transition-state theory on rev-vdW-DF2//r²SCAN+rVV10 predicts that the etch step (*Si)2(*SiBr)SiBr + NH3(g) → (*Si)2(*SiBr)Si(NH2) + HBr(g) (NH3 replacing Br) on bromine-passivated Si(100)-2×1 surface with one bromine atom on each dimer atom (1.18 nm² cell) (remark: r2SCAN+rVV10 missed its lab check on barriers; the products lie above the transition state) has a log10 of the elementary-step rate per free surface site in s⁻¹ from the gas at p = 1 Torr and T = 25 °C of -0.7, a log10 of the elementary-step rate per free surface site in s⁻¹ from the gas at p = 1 Torr and T = 250 °C of 0.6, a log10 of the elementary-step rate per free surface site in s⁻¹ from the gas at p = 1 Torr and T = 600 °C of 1.4, a log10 of the rate constant in s⁻¹ for reaction from the adsorbed state at 25 °C of 5.3 and a log10 of the rate constant in s⁻¹ for reaction from the adsorbed state at 250 °C of 7.3.
rev-vdW-DF2 predicts that Al(CH₃)₂Cl* → Al(CH₃)₂* + Cl* on Al/Co-terminated CoAl(110) with 3.3 preadsorbed PF₃ per nm² (0.91 nm² cell) (remark: the saddle is mainly another motion than the bond's breaking) has an Al-Cl bond length in the transition state (breaking bond) of 2.69 Å, an imaginary frequency of the transition state (magnitude, rigid slab) of 27 cm⁻¹, a transition-state net Bader charge of the adsorbate of -0.04 e and an E_ZPE(TS) − E_ZPE(IS) of 0.03 eV.
LAK on r²SCAN geometries predicts that a Ga atom (bonded to 4 O; 3.15 Å from the defect) at an O vacancy (charge 0; the missing O was bonded to 3 In; nearest metals In at 1.4 Å, In at 2.1 Å, In at 2.2 Å, Ga at 3.1 Å and Zn at 3.3 Å) in amorphous 2:3:1 indium-gallium-zinc oxide (remark: such values missed their lab check; a learned potential made the glass) has a NQCC C_Q for Ga-71 of -14.5 MHz.
rev-vdW-DF2 predicts that Rh(acac)(CO)2 adsorbed on Rh(111) precovered with 3.8 CO per nm² (1.57 nm² cell, acac: acetylacetonate) (remark: this method missed its lab check on clean surfaces) has a ΔE_ads (negative for stable adsorption) of -3.50 eV and a shift in adsorption energy vs. the clean surface (positive if weaker) of -0.23 eV.
PBEsol gives ZrO₂ with the monoclinic P21/c structure and dual cation substitution by Mg (6.25%) and Ta (12.5%) (stress-free, one quasi-random Zr26Ta4Mg2O64 cell) a tr(ε^S)/3 (static, relative) of 21.1, a minimum principal static dielectric constant (clamped, constant strain) of 17.4, an intermediate principal low-frequency dielectric constant at constant strain, ionic plus electronic of 21.9 and a largest principal static dielectric constant at fixed strain of 24.2.
r²SCAN+rVV10 predicts that cation-codoped polar orthorhombic HfO₂ containing Ca (3.12% of cation sites) and Mo (3.12% of cation sites) (stress-free, one quasi-random Hf30CaMoO64 cell, uniform polarization reversal through the tetragonal structure) (remark: not checked against measurements) has a transition-state energy for polarization switching, relative to the initial polar state of 61.1 meV per formula unit, an energy offset of the reversed-polarization state from the starting state, without dopant migration of -4.0 meV per formula unit and a Ps along c (ΔP/2) of 53.4 μC/cm².
HSE06//r²SCAN+rVV10 predicts that the reaction HCl(g) → Cl(surface) + 1/2 H2(g) on initially bare GaN(10-10), after adsorbing 2.0 Cl per nm² (0.99 nm² cell) (remark: not checked against measurements) has a coverage-averaged reaction energy, 0 → this coverage of -0.46 eV.
PBEsol gives random substitution of molybdenum by platinum in Mo (molybdenum) in Im3̄m (12.0 per 100 lattice sites) a D_calc of 11.8 g/cm³ and a volume dilatation referred to a perfect lattice of as many sites (uncertain by no less than 0.5 percentage points) of -0.1 %.